* Sr₂ZrTiO₆ (space group P4/mmm, No. 123), at 3 gigapascals: DFT (PBE) change in volume -1.786 %